Computed values

When C₂₈H₁₄O₆ (space group P2₁/c) (pressure: 8 GPa) is calculated with rVV10 (remark: doubtful: the cell isn't fully relaxed), the hole mass (harmonic mean over directions) is 1.399 m_e.

We ran vdW-DF-cx on Li₂HCl (space group R3̄m) (+3% biaxial strain parallel to (0001)) and found that its hole mass (harmonic mean over directions) is 0.857 m_e, its energy relative to the unstrained cell is 5.641 meV/atom and its mean in-plane stress, positive in tension is 2.240 GPa.

When C₈H₁₈N₂Te₄ (space group C2/m) (+0.75% biaxial strain parallel to (100)) is calculated with rVV10 (remark: doubtful: the cell isn't fully relaxed), the hole mass (harmonic mean over directions) is 1.171 m_e, the energy relative to the unstrained cell is 0.091 meV/atom and the mean in-plane stress, positive in tension is 0.062 GPa.

We ran r2SCAN+D3(BJ) on C₆F₄I₂ (space group P2₁/c) (-2% biaxial strain parallel to (001)) (remark: doubtful) and found that its hole mass (harmonic mean over directions) is 1.784 m_e.